First-principles data

| formula | method | remark | result | expt. |
|---|---|---|---|---|
| tugarinovite-structured MoO₂(1̄01)–TiAl(101) interface | r2SCAN+rVV10 | - | vertical distance across the interface 0.97 angstrom | - |
| HfO₂(210) (polar orthorhombic hafnia type)–Au(001) interface | r2SCAN+rVV10 with HSE06 band edges | - | Schottky barrier Φn 3.29 eV | Au on HfO2: Schottky barrier for electrons 3.7 eV (ALD film on (100) Si, internal photoemission) |
| Gd3Si5 on InAlAs2(001) | r2SCAN with HSE06 band edges | this method failed a lab check: a barrier's change between two contacts on one III–V crystal; this method failed a lab check: a barrier's change between two nitrides or other such compounds on Si or Ge; 4f levels left out | Schottky barrier Φn 0.36 eV; Schottky barrier Φp 1.00 eV | - |
| LaNi₂(110) [Fd3̄m]/LaAlO₃(110) [Pm3̄m] | r2SCAN+rVV10 with HSE06 band edges | this method failed a lab check: a barrier's change between two metals on one substrate | Schottky barrier Φn 0.86 eV; Schottky barrier Φp 4.01 eV | - |
| P4/mmm TiAl(110) on I4/mmm Bi2O2Se(103) | r2SCAN+rVV10 | this method failed a lab check: work of separation | work of interfacial separation 2.20 J m⁻² | - |
| WSi₂N₄/HfSe₂ van der Waals heterostructure | r2SCAN+rVV10 with HSE06 band edges | - | CBO (top layer relative to the bottom layer) 1.806 eV | - |
| ZrW₂/Ge(001) | r2SCAN with HSE06 band edges | this method failed its lab check | Schottky barrier Φn 0.45 eV; Schottky barrier Φp 0.21 eV | - |
| InP/In0.625Al0.375As0.8125P0.1875 on InP(110) | HSE06 + spin-orbit coupling | - | CBO (second layer relative to the first layer) 0.135 eV; VBO (first layer relative to the second layer) -0.191 eV; calculated Eg(first layer) 1.384 eV; calculated Eg(second layer) 1.328 eV | - |